Formula	System	Method	Remark	Co-N distance in the transition state (breaking bond) [Å]	Net Bader charge on the adsorbate in the transition state [e]	Zero-point correction to the forward barrier [eV]
reaction Co(iPr-amd)2* → Co(iPr-amd)* + iPr-amd* on Al/Co-terminated CoAl(110)	iPr-amd: N,N'-diisopropylacetamidinate	rev-vdW-DF2	the saddle has no imaginary mode on a rigid slab; the program warned about an electronic state; DFT didn't follow the whole path	2.64	-1.99	0.00
the reaction Co(CH3CH(CH3)NCHCNCH(CH3)CH3)(iPr-dad)* → Co(iPr-dad)* + CH3CH(CH3)NCHCNCH(CH3)CH3* on Co/Si-terminated CoSi(100)	iPr-dad: 1,4-diisopropyl-1,4-diazabutadiene	rev-vdW-DF2	the saddle has no imaginary mode on a rigid slab; close to its periodic image, so may depend on the cell's size; the barrier may be too low, as DFT didn't follow the whole path	2.77	-1.85	-0.03